DFT results

crystal	system	functional	remark	initial-state indium 1s core-electron binding energy minus its mean value in the film without defects [eV]	initial-state chemical shift of the In 1s XPS binding energy from the same atom's defect-free value [eV]
non-crystalline In–Ga–Zn oxide with [In]:[Ga]:[Zn] = 3:2:1	In atom (neighbours O at 2.04, 2.13, 2.22, 2.43 and 2.60 Å; H at 1.79 Å; nearest metal Ga at 3.14 Å; 1.79 Å from the defect) at interstitial H (charge -1; as H on metal; nearest metals In at 1.8 Å, Ga at 1.9 Å, Ga at 2.3 Å, In at 2.6 Å and Ga at 3.7 Å)	r²SCAN	not checked against measurements; a learned potential made the glass; usually not the lowest form at this charge; includes a lasting rearrangement of the glass; without the cell's charged background, about 0.2 eV higher per unit of positive charge; with the core hole its sign may differ	0.47	0.07
amorphous In-Ga mixed oxide with a molar In-to-Ga ratio of 2:1	In atom (bonded to 5 O; 3.23 Å from the defect) at an O vacancy holding one H (charge -1; as H on metal; the missing O was bonded to 1 In and 2 Ga; nearest metals In at 1.5 Å, Ga at 2.1 Å, Ga at 2.1 Å, In at 3.2 Å and Ga at 3.4 Å)	r²SCAN	not checked against measurements; a learned potential made the glass; the structure isn't a minimum in HSE06; it may ionize in a larger cell; metals trap two of the electrons, and in HSE06 such forms are almost never as stable as charge +1; without the cell's charged background, about 0.2 eV higher per unit of positive charge; with the core hole its sign may differ	0.00	0.07
amorphous In-Ga-Zn oxide (In:Ga:Zn = 2:1:1)	In atom (bonded to 6 O; 3.48 Å from the defect) at an O vacancy (charge +2; the missing O was bonded to 2 In and 1 Ga; nearest metals In at 2.0 Å, In at 2.3 Å, Ga at 2.5 Å, In at 3.1 Å and In at 3.4 Å)	r²SCAN	not checked against measurements; a learned potential made the glass; includes a lasting rearrangement of the glass; without the cell's charged background, about 0.2 eV higher per unit of positive charge; with the core hole its sign may differ	0.39	0.15
amorphous In-Zn mixed oxide with a molar In-to-Zn ratio of 1:1	In atom (bonded to 6 O; 3.98 Å from the defect) at an O vacancy (charge +2; the missing O was bonded to 4 In; nearest metals In at 2.2 Å, In at 2.3 Å, In at 2.4 Å, In at 2.8 Å and Zn at 3.2 Å)	r²SCAN	not checked against measurements; a learned potential made the glass; without the cell's charged background, about 0.2 eV higher per unit of positive charge; with the core hole its sign may differ	0.11	0.22